DFT results

orthorhombic ordered InP0.25As0.75 in Pmm2, under biaxial strain of +1.2% in the (001) plane / vdW-DF-cx / mean atomic volume: 28.7 A^3/atom
cubic NaBaTiBiO6 in F-43m / MACE-MPA-0 (machine-learned potential) / mean atomic volume: 13.9 A^3/atom